At the PET-OMAD-S (machine-learned potential) level, PtCuSn2 [P-3m1] shows a shear modulus (Hill average) of 36.72 GPa, a Young's modulus (Hill average) of 98.50 GPa, an elastic constant C11 of 138.0 GPa, an elastic constant C12 of 90.72 GPa, an elastic constant C13 of 72.19 GPa and an elastic constant C33 of 188.2 GPa.

According to PBEsol, TiSnSi2O8 [Immm] (cell parameters taken from SnGeSi2O8) has a hole mass (harmonic mean over directions) of 1.500 m_e.

According to PBEsol, tetragonal calcium titanium oxide perovskite (remark: doubtful) has a hole mass (harmonic mean over directions) of 1.873 m_e.

According to PBE, GaSc2AlN4 [P2/m] has a hole mass (harmonic mean over directions) of 0.561 m_e, a shear modulus (Hill average) of 119.5 GPa, a Young's modulus (Hill average) of 301.4 GPa, a Poisson's ratio (Hill average) of 0.261 and a longitudinal speed of sound in a polycrystal of 8.708 km/s.

At the PET-OMat-S (machine-learned potential) level, ZrV3N4 [Cmmm] (remark: not the ground state) shows a lowest optical phonon at the zone centre (negative if imaginary) of -174.4 cm⁻¹.

At the PBEsol level, Cs6ZnSnS6 [Cm] ((100)-plane biaxial strain: -2.4%) shows a longest distance from Sn to its first shell of neighbours of 2.420 Å and a strain normal to the (100) plane of 1.990 %.

At the r2SCAN level, Co4OF6 [Ccce] shows a largest spin moment on one atom of 2.730 μB.

At the PET-OMat-S (machine-learned potential) level, CoCu [P4/nmm] (remark: without LO-TO splitting) shows a top optical phonon of 274 cm-1.